{"compound": "MgCu2", "space_group": "Fd-3m", "method": "OFR2", "isotropic shear modulus [GPa]": 42.8, "orientation-averaged Young's modulus [GPa]": 113, "ν_iso": 0.322, "C11 [GPa]": 150, "C12 [GPa]": 83.6, "C13 [GPa]": 83.6, "expt.": "shear modulus = 36 GPa (Voigt average from measured stiffnesses), C11 = 125 GPa, C12 = 71.7 GPa"}